DFT results

triclinic Ge1 O7 W2 [#1] by r²SCAN+U+rVV10 -> volume 10.8 Å³ per atom
monoclinic Co1 Ni2 Sb4 Ti1 [#10] by r²SCAN+rVV10 -> density 8.11 g/cm³, energy above competing phases 149 meV/atom, cohesive energy 4.11 eV/atom, states at Fermi level 0.45 per eV per atom
monoclinic Al9 Fe2 [#14], double counting: fixed, bands: pbesol, kelvin: 600 by PBEsol+DMFT at 600 K with a fixed double counting -> magnetic ions' share of the states at the poorer edge of the gap by DMFT, taken as 0 if there is no gap or a wide band sets it 0.00 %
monoclinic Al1 Lu2 N5 W1 [#12], nonmagnetic calculation by r²SCAN -> density 8.38 g/cm³, cohesive energy 6.21 eV/atom